Calculations on the gas-phase ligand exchange Cu(acac)2 + SiH(CH3)3 → CuH(acac) + Si(CH3)3(OC(CH3)(CHC(CH3)(O))) (acac: acetylacetonate) with ωB97M-V//ωB97X-D3(BJ) (remark: not checked against measurements) yield a reaction enthalpy at 298 K of 91.6 kJ/mol, a Gibbs energy of reaction at 100 °C and 1 bar of 77.3 kJ/mol, a Gibbs energy of reaction at 200 °C and 1 bar of 73.6 kJ/mol, a Gibbs energy of reaction at 300 °C and 1 bar of 69.9 kJ/mol and a Gibbs energy of reaction at 400 °C and 1 bar of 66.2 kJ/mol.
With PW6B95-D3(BJ)//ωB97X-D3(BJ), we obtain for the gas-phase proton-transfer reaction WO(NH2)Cl3 + NH3 → WO(NH2)2Cl2 + HCl (remark: the same calculation in ωB97M-V missed its lab check on transition metals' reaction enthalpies) a reaction enthalpy at 298 K of 12.6 kJ/mol.